Calculated properties

H₃PO₄-mediated Si–Ge bond hydrolysis in SiH(OH)₂–GeH₃ (SiGe cluster model) in water, 3 further explicit waters, etchant at 1 mol/L, associative path by B3LYP-D4/C-PCM (remark: this method missed its lab check; ωB97M-V's barriers for Ge and SiGe are far above those from measured etch rates) → free energy rise between the two structures that determine the ωB97M-V barrier (25 °C) 90.1 kJ mol⁻¹
the gas-phase ligand exchange Ir(hfac)(CO)2 + Si2H6 → IrH(CO)2 + CF3C(O)CHC(CF3)OSiH2SiH3, hfac: hexafluoroacetylacetonate by PBE0-D3(BJ) on a saddle from the learned potential OrbMol-v2 (remark: not checked against measurements; DFT didn't confirm this saddle) → electronic energy of the transition state for step 2 of 2 on the singlet pathway relative to the separated reactants 96.7 kJ mol⁻¹
amorphous In-Ga-Zn oxide (In:Ga:Zn = 1:3:2), Zn atom (bonded to 4 O; 3.36 Å from the defect) at interstitial H (charge -1; as H on metal; nearest metals Ga at 1.8 Å, In at 1.9 Å, Ga at 3.1 Å, Ga at 3.3 Å and Ga at 3.3 Å) by r²SCAN (remark: not checked against measurements; a learned potential made the glass; usually not the lowest form at this charge; includes a lasting rearrangement of the glass; without the cell's charged background, about 0.2 eV higher per unit of positive charge; with the core hole its sign may differ) → Zn 1s binding energy shift without final-state effects, relative to the Zn average in the defect-free film 0.29 eV, initial-state contribution to the Zn 1s binding energy shift, referenced to the same atom with no defect present -0.04 eV
F⁻-mediated oxidation of the Si-Si linkage of cluster Si(SiH₃)₃-SiH₃ (silicon model) by H₂O₂ in H2O, 3 further explicit waters, etchant at 1 mol/L, its parts already together, multistep oxidation by ωB97M-V/SMD//B3LYP-D4 (remark: this method missed its lab check) → ΔG‡ at 25 °C (maximum rise in G from the reactants or any prior minimum) 86.8 kJ mol⁻¹, log10 of the pseudo-first-order Eyring rate constant per bond in s⁻¹ at 25 °C and 1 mol/L preassociated etchant -2.4
B diffusion along the coincidence interface of Cu(111) with Ta-terminated WC-type TaN(0001), matched at 4:3 surface cells, rotated by 30°, TaN strained by -0.6% and -0.6% by GGA-PBEsol (remark: the same calculation in r2SCAN missed its lab check; an idealized interface; may depend on the cell's width) → B interstitial migration barrier along [-101] 0.44 eV, B interstitial migration barrier along [1-21] 0.44 eV
S_O near the a-HfO₂/monolayer MoS₂ interface, 0.9 Å into the amorphous HfO2 from interface 2, at a site bonded to 3 Hf by HSE06+D3(BJ) (remark: one site in one model; a nearby site is lower; a lower state of another sort isn't counted; includes a wider rearrangement of the stack; not converged with the cell's size; an unsure charge correction; this method missed its lab check; includes rebonding) → mass-weighted atomic displacement on charge capture or emission, ΔQ (+6/+2) 37.5 amu^½ Å
amorphous In₂O₃, O atom (bonded to 3 In; 3.08 Å from the defect) at two interstitial H from a split H2 (charge 0; as one H on metal and a hydroxyl; the metals nearest to either H are In at 1.7 Å, In at 2.7 Å, In at 2.8 Å, In at 2.9 Å and In at 3.2 Å) by HSE06 on r2SCAN geometries (remark: such values missed their lab check; a learned potential made the glass; includes a lasting rearrangement of the glass) → ¹⁷O NMR quadrupolar coupling parameter C_Q 6.06 MHz
rearranged form of fluorinated β-Ga2O3(010), with terminal F and bridging F, recoil ejection of O from the surface, kick along the outward normal to the O atom, which has 4 O-Ga bonds to the surface and lies 3.01 Å below the highest atom, 1.37 nm² cell at 0 K, one trajectory after a recoil of 11.9 eV by r2SCAN molecular dynamics → upward displacement of the O atom at 4.58 fs 0.54 Å, upward displacement of the O atom at 9.69 fs 1.06 Å, upward displacement of the O atom at 15.37 fs 1.53 Å, upward displacement of the O atom at 23.47 fs 2.03 Å, upward displacement of the O atom at 34 fs 2.52 Å, upward displacement of the O atom at 47.88 fs 3.06 Å